Formula, Theory, Remark, Result, experiment
"CsAu(110)/BaSnO3(110) heterostructure, lattice match 4", r²SCAN+rVV10 with HSE06 band edges, -, valence-band offset (CsAu minus BaSnO3) 1.75 eV; conduction-band offset (CsAu minus BaSnO3) 0.239 eV, -
Gd2O3(110)/Si(110) heterostructure, r²SCAN+rVV10 with HSE06 band edges, 4f levels left out, valence-band offset (Gd2O3 minus Si) -3.58 eV; conduction-band offset (Gd2O3 minus Si) 0.691 eV, "the interface of Si with Gd2O3: valence band offset = 2.2 eV (in size, film, XPS), conduction band offset = 2.1 eV (in size, film, derived from the valence band offset)"
Ag3PO4(100)/SiSe2(010) heterostructure, r²SCAN+rVV10 with HSE06 band edges, -, valence-band offset (Ag3PO4 minus SiSe2) 0.524 eV; conduction-band offset (Ag3PO4 minus SiSe2) -0.364 eV, -
Ca2Ta2O7(110)/cubic HfO2(110) heterostructure, r²SCAN+rVV10 with HSE06 band edges, -, valence-band offset (Ca2Ta2O7 minus HfO2) 0.691 eV; conduction-band offset (Ca2Ta2O7 minus HfO2) -1.03 eV, -